PBEsol ΔSCF on r²SCAN+rVV10 geometries gives a C atom (bonded to 3 H and C; one of 3 alike) of intact adsorbed tBuOH on HfO$_2$ (amorphous, 6.7 surface OH per nm²) (coverage 0.84 per nm²) (remark: not checked against measurements; one small patch, and a learned potential made the glass) a core-level C 1s binding-energy shift (relative to C bonded to 3 H and C in gaseous tBuOH) of -0.83 eV.

r²SCAN ΔSCF on r²SCAN+rVV10 geometries predicts that a C atom (in a molecule with no bond to the surface; bonded to 2 C and Si) of intact adsorbed SiPh(OMe)3 on (101) face of alpha-cristobalite SiO$_2$ with 2.4 O-bound trimethylsilyl groups and 2.4 OH groups per square nanometre (coverage 0.61 per nm²) (remark: not checked against measurements; one of several forms of this termination) has a core-level C 1s binding-energy shift (relative to C bonded to 2 C and Si in gaseous SiPh(OMe)3) of -0.23 eV, an initial-state part of the C 1s shift (relative to C bonded to 2 C and Si in gaseous SiPh(OMe)3) of 0.37 eV and a final-state (screening) part of the C 1s shift (relative to C bonded to 2 C and Si in gaseous SiPh(OMe)3) of -0.60 eV.